AsAl3B4N8 [#25] was studied in PBE+D3(BJ), where its volume equals 10.7 Å3/atom.